First-principles data

We ran LDA on Ga2BiBr (space group P-6m2, no. 187) and found that its electronic density of states near the Fermi level (within about 0.2 eV) is 0.252 states/eV per atom.
We ran GGA-PBE on BiAlO2Te (space group I4mm) and found that its formation enthalpy is -1.25 eV atom⁻¹.
When rutile VO2 (space group P42/mnm, no. 136) is calculated with PBE+D2, the electronic density of states near the Fermi level (within about 0.4 eV) is 0.545 states/eV per atom, the electron spin polarization in an energy window around EF is 85.59 % and the largest on-site spin moment is 0.841 μ_B.
When Sc2Zr2O7 (space group Fd-3m) is calculated with SevenNet-0 (machine-learned potential) (remark: without LO-TO splitting), the highest phonon wavenumber at q = 0 (without LO–TO splitting) is 789 cm-1.
We ran HSE06 on ScAlSi2O7 (space group C2, no. 5) ((100) biaxial strain, ε = +0.75%) and found that its computed direct band gap is 6.533 eV.
When ZrSi3O8 (space group Cmmm, no. 65) is calculated with PBE+U, the computed direct band gap is 2.966 eV.
When Au5Ag (space group P2/m, no. 10) ((001) biaxial strain, ε = -1.2%) is calculated with EAM (force field), the E(ε) − E(0) is 3.207 meV atom⁻¹ and the mean in-plane stress σ∥ (positive = tensile) is -2.620 GPa.
When spinel CdCr2S4 ((001) biaxial strain, ε = -0.5%) is calculated with GGA-PBE, the softest optical mode frequency at q = 0 (negative if unstable) is 92.28 cm-1.
We ran LDA on BiSbTe3 (space group R3m, no. 160) and found that its softest optical mode frequency at q = 0 (negative if unstable) is 47.61 cm-1.
We ran LAK on ordered Rb0.5Li0.5TaO3 (space group R32, no. 155) and found that its computed E_gap is 2.94 eV.
When a two-dimensional structure of ordered Zr0.5Ti0.5PCl (biaxially strained in plane by +2%) is calculated with GGA-PBEsol, the electronic density of states near the Fermi level (within about 0.2 eV) is 0.127 states/eV per atom, the E(ε) − E(0) is 8.496 meV atom⁻¹ and the mean in-plane 2D stress (positive = tensile) is 2.337 N/m.
We ran GGA-PBEsol on ordered AlP0.375As0.625 (space group Pm, no. 6) (-3.6% uniaxial deformation along [001], cell otherwise fixed) (remark: doubtful) and found that its static dielectric constant κ is 10.9.